Computed values

Calculations on HfWSi2C4 (P3m1) (P3m1 chemical order, 10% hetero-pairs) with HSE06 (remark: doubtful: it includes the strain energy of another functional's geometry) yield a ΔE relative to the P3m1 ordered structure (20% unlike pairs) of -25.59 meV atom⁻¹.

With PBEsol, we obtain for Mg2CdZnS4 (P3m1) (P3m1 chemical order, 30% hetero-pairs) a ΔE relative to the P3m1 ordered structure (20% unlike pairs) of 1.108 meV atom⁻¹.